CdSnAsP [I212121]; harmonic phonons in HSE06 (as a correction to r²SCAN's); HSE06-calculated single-axis √⟨u²⟩ of Sn at T = 298 K 0.0979 Å; average vibrational frequency of Sn (HSE06) 137 1/cm
Be2SnSiAs4 [I-4]; harmonic phonons in HSE06 (as a correction to r²SCAN's); HSE06-calculated single-axis √⟨u²⟩ of Sn at T = 298 K 0.0829 Å; average vibrational frequency of Sn (HSE06) 148 1/cm
SnBeAsP [Cc, #9]; harmonic phonons in HSE06 (as a correction to r²SCAN's); HSE06-calculated single-axis √⟨u²⟩ of Sn at T = 298 K 0.083 Å; average vibrational frequency of Sn (HSE06) 144 1/cm